{"compound": "LiSmMo2O8", "space_group": "P1", "method": "DFT-HSE06", "mean atomic volume [Å3/atom]": 13}
{"compound": "Ag6CuF12", "space_group": "R-3", "method": "DFT-r2SCAN", "mean atomic volume [Å3/atom]": 14}